Compound; Space group; Case; Functional; Surface energy [J/m²]
ScTiN2; P63/mmc; (10-10) surface; r2SCAN meta-GGA; 1.86